First-principles data

With vdW-DF-C09, we obtain for TiRu2IrCo4 [C2/m] a density of states within about 0.4 eV of the Fermi level of 1.303 states/eV per atom.
With HSEsol, we obtain for a palladium dopant on a nickel site in ZnNiRhSc [F-43m, #216] (1 out of 8) a density of states within about 0.4 eV of the Fermi level of 0.358 states/eV per atom.
With BEEF-vdW, we obtain for GaAlAu6Sr4 [Fmm2, #42] a density of states within about 0.4 eV of the Fermi level of 0.529 states/eV per atom.
With SOGGA, we obtain for Cu2AlTeSe2 [Cm] a density of states within about 0.4 eV of the Fermi level of 0.538 states/eV per atom.
With r2SCAN+SOC, we obtain for Ba3Mg4Au4 [Immm] a density of states within about 0.4 eV of the Fermi level of 0.519 states/eV per atom.
With vdW-DF3-opt2, we obtain for Au substituting for Ti in Ti2AlC MAX phase [P63/mmc] (1 in 16) a density of states within about 0.4 eV of the Fermi level of 0.499 states/eV per atom.
Calculations on a neutral Y-on-In antisite in Y3Pd2In3 [P31m] (24-atom cell) with r2SCAN+rVV10+SOC yield a density of states within about 0.4 eV of the Fermi level of 0.542 states/eV per atom.
Calculations on Hf6NS [P-31c, #163] with r2SCAN+D3(BJ)+SOC yield a density of states within about 0.4 eV of the Fermi level of 0.474 states/eV per atom.